Crystal; Space group; Case; Method; Remark; Result; experimental value
ScAu4Zn2Al intermetallic; R-3m; neutral gold antisite on the scandium site, 32-site supercell; DFT (PBEsol); -; density of electronic states g(E) within roughly 0.4 eV on either side of the Fermi level 0.343 states/eV per atom; -
hexagonal InGaO3; -; tellurium incorporated on the gallium sublattice, Te doping level: 7.14%; hybrid DFT (HSE06); doubtful: the k-mesh, or the interpolation on it, may be too coarse; calculated largest gap near EF 2.072 eV; undoped InGaO3 (β-Ga2O3 type, C2/m): band gap 3.3 eV (approximate)
BaMgAu; P-6m2; K substituting for Ba, 1 in 8; hybrid DFT (HSE06); -; density of electronic states g(E) within roughly 0.4 eV on either side of the Fermi level 0.610 states/eV per atom; -
copper zinc oxide Cu2ZnO4; R3m; neutral oxygen-site vacancy (site 1 of 4), 28-site supercell; GAM; -; density of electronic states g(E) within roughly 0.4 eV on either side of the Fermi level 0.665 states/eV per atom; -